DFT results

orthorhombic Sr4Au4As3P (Imm2, orthorhombic), -1.5% (001) biaxial strain, out-of-plane dimension fixed by DFT-r2SCAN => lowest optical phonon at the zone centre (negative if imaginary) 26.33 cm⁻¹
monoclinic SrCaO4 (C2, monoclinic) by DFT-PBEsol => lowest optical phonon at the zone centre (negative if imaginary) 130.7 cm⁻¹, mean electronic relative permittivity 3.439, long-wavelength refractive index (mean over directions) 1.854